DFT results

LiCuF4 [P21/c] was studied in r²SCAN, where its lowest optical vibration at Γ in either order equals 37 cm⁻¹ and its spin-phonon shift at Γ equals 37 cm⁻¹.
Within r2SCAN+rVV10, orthorhombic Cs₄I₂Te [Cmmm] is found to have a formation energy of -1.4 eV/atom.